{"formula": "gaseous GaH3(NHMe2)", "case": "name: (dimethylamine)trihydridogallium", "xc": "binary-encounter-Bethe (BEB) theory on G0W0 levels//ωB97X-D3(BJ)", "remark": "not checked against measurements", "total electron-impact ionization cross section at 12 eV [Å²]": 0.708, "total electron-impact ionization cross section at 15 eV [Å²]": 1.97, "total electron-impact ionization cross section at 20 eV [Å²]": 4.80, "total electron-impact ionization cross section at 30 eV [Å²]": 8.88, "total electron-impact ionization cross section at 50 eV [Å²]": 12.2, "total electron-impact ionization cross section at 70 eV [Å²]": 12.9}